Calculated properties

formula, case, functional, remark, result
polar orthorhombic (Pca21) Hf0.75Zr0.25O2 with Sr on 6.25% of the cation sites and compensating vacancies on 3.12% of the O sites, "stress-free, Hf23Zr7Sr2O62 SQS supercell, one configuration", r²SCAN+rVV10, -, volume per cation site 33.80 Å³; mean anion polar displacement (fluorite reference) 0.280 Å
"Sc-doped layered hexagonal AlN (33.3% of cation sites, layers held flat)", "lattice-matched in plane to wurtzite (0001), biaxially strained by -3%, one SQS supercell (Al32Sc16N48)", r²SCAN+rVV10, -, "volume per cation site 20.15 Å³; ratio of lattice constants c/a 1.470; σ_∥ (mean in-plane stress, tensile positive) -47.5 GPa"
layered hexagonal (held flat) AlN with Mg on 16.7% of the cation sites and Ta on 8.33% of the cation sites, "clamped to the wurtzite phase's (0001) plane at -2% biaxial strain, one quasi-random Al36Mg8Ta4N48 cell", r²SCAN+rVV10, -, "volume per cation site 19.13 Å³; ratio of lattice constants c/a 1.460; σ_∥ (mean in-plane stress, tensile positive) -44.5 GPa"
polar orthorhombic (Pca21) ZrO2 with Gd on 6.25% of the cation sites and compensating vacancies on 1.56% of the O sites, "(001) film, +2% biaxial strain, one Zr30Gd2O63 SQS, lowest-barrier unconstrained switching path found, 32 f.u.", r²SCAN+rVV10, 4f levels left out, transition-state cell volume normalized per cation site 35.45 Å³; calculated bandgap (at the transition state) 4.24 eV
layered hexagonal polymorph of AlN (kept unbuckled) with scandium on 25% of all metal sites (those of one basal plane filled before the adjacent plane is started), "σ = 0, Al36Sc12N48 supercell", r²SCAN+rVV10, -, volume per cation site 21.34 Å³; ratio of lattice constants c/a 1.220
polar orthorhombic (Pca21) HfO2 with Nd on 18.8% of the cation sites and compensating vacancies on 4.69% of the O sites, "stress-free, Hf26Nd6O61 SQS supercell, one configuration", r²SCAN+rVV10, the polar phase is strongly distorted, volume per cation site 34.81 Å³; mean anion polar displacement (fluorite reference) 0.198 Å
wurtzite-structure GaN with 16.7% of its cation sites occupied by Y, "biaxially strained (+2%) (0001) film, single Ga40Y8N48 SQS, coherent polarization reversal through the layered hexagonal phase", r²SCAN+rVV10, -, transition-state cell volume normalized per cation site 23.87 Å³; (c/a)_TS 1.466; calculated bandgap (at the transition state) 1.79 eV
wurtzite GaN co-doped with Mg (12.5% of cation sites) and Zr (12.5% of cation sites), "stress-free, single Ga36Mg6Zr6N48 special quasirandom structure, collective polarization reversal through the hexagonal-BN-like intermediate", r²SCAN+rVV10, -, transition-state cell volume normalized per cation site 23.14 Å³; (c/a)_TS 1.365; calculated bandgap (at the transition state) 1.75 eV
antipolar orthorhombic (Pbca) HfO2 doped with 6.25 cat.% Si, "Hf30Si2O64 SQS supercell, one configuration, matched to the polar phase's (001) plane at -2% biaxial strain, own lowest-energy orientation", r²SCAN+rVV10, -, "volume per cation site 32.07 Å³; σ_∥ (mean in-plane stress, tensile positive) -4.7 GPa"
polar orthorhombic (Pca21) ZrO2 with Ba on 3.12% of the cation sites and compensating vacancies on 1.56% of the O sites, "(111) film, equibiaxial strain +2%, one SQS realization, cell contents Zr31BaO63", r²SCAN+rVV10, -, "volume per cation site 34.99 Å³; mean anion polar displacement (fluorite reference) 0.265 Å; σ_∥ (mean in-plane stress, tensile positive) 5.7 GPa"
polar orthorhombic (Pca21) Hf0.5Zr0.5O2 with Ba on 3.12% of the cation sites and compensating vacancies on 1.56% of the O sites, "(111) film, equibiaxial strain +1%, one SQS realization, cell contents Zr16Hf15BaO63", r²SCAN+rVV10, -, "volume per cation site 34.21 Å³; mean anion polar displacement (fluorite reference) 0.281 Å; σ_∥ (mean in-plane stress, tensile positive) 3.3 GPa"
wurtzite ZnO with 6.25% uncompensated vacancies on the oxygen sublattice, "σ = 0, Zn48O45 supercell", r²SCAN+rVV10, -, volume per cation site 22.68 Å³; ratio of lattice constants c/a 1.608; average internal structural parameter u 0.3827
"Ga-doped layered hexagonal Al0.75Sc0.25N (8.33% of cation sites, layers held flat)", "lattice-matched in plane to wurtzite (0001), biaxially strained by +2%, one SQS supercell (Al32Sc12Ga4N48)", r²SCAN+rVV10, -, "volume per cation site 20.67 Å³; ratio of lattice constants c/a 1.343; σ_∥ (mean in-plane stress, tensile positive) -15.5 GPa"
polar orthorhombic (Pca21) Hf0.5Zr0.5O2 with Gd on 6.25% of the cation sites and compensating vacancies on 1.56% of the O sites, "Hf15Zr15Gd2O63 SQS supercell, one configuration, matched to the polar phase's (001) plane at +3% biaxial strain, own lowest-energy orientation", r²SCAN+rVV10, -, "volume per cation site 35.12 Å³; σ_∥ (mean in-plane stress, tensile positive) 8.3 GPa"
polar orthorhombic HfO2 (space group Pca2_1) with 6.25% of the cations replaced by Al and 6.25% by Nb, "(001) film, equibiaxial strain 0%, one SQS realization, cell contents Hf28Al2Nb2O64", r²SCAN+rVV10, -, "volume per cation site 32.72 Å³; mean anion polar displacement (fluorite reference) 0.258 Å; σ_∥ (mean in-plane stress, tensile positive) 0.0 GPa"
wurtzite AlN co-doped with Zn (16.7% of cation sites) and Hf (16.7% of cation sites), "(0001) film, equibiaxial strain -3%, one SQS realization, cell contents Al32Zn8Hf8N48", r²SCAN+rVV10, -, "volume per cation site 21.82 Å³; ratio of lattice constants c/a 1.664; average internal structural parameter u 0.3749; σ_∥ (mean in-plane stress, tensile positive) -11.6 GPa"